DFT results

LaTiGe3 (lanthanum titanium germanide) (space group P63/mmc, #194), (0001) surface plane by r2SCAN → surface energy 1.30 J/m^2
film of tetragonal TiAl3(112) on orthorhombic Ca2Ga2O5(010) by r2SCAN+rVV10 (remark: this method failed a lab check: work of separation) → W_sep 1.80 J/m^2